Calculated properties

HISS gives an O-site vacancy (V_O) in InGaZnO4 (space group No. 10) (ordered cation arrangement, at the O site with 3 In and 1 Zn nearest neighbours, mean distance 2.12 Å, net magnetization 0 μB in charge state +2 and 1 μB in charge state +1, metastable structure in charge state +2) (remark: one charge is never the lowest (negative U); such values missed their lab check) a vertical optical ionization energy, electron to the conduction band, initial charge state +1 of 1.85 eV and a vertical transition energy for radiative hole capture, initial charge state +1 of 2.19 eV.
DD-r2SCAN gives a Te-for-O substitution (Te_O) in monoclinic HfO2 (O site, CN = 4 (Hf), d_avg = 2.20 Å, M = 0 μB (q = +6), 1 μB (q = +5)) (remark: it has rearranged away from the named sites; one charge is never the lowest (negative U); an unsure charge correction; the host also self-traps holes; such values missed their lab check) an E_abs for hole photoemission to the valence band from q = +6 (vertical) of 3.97 eV.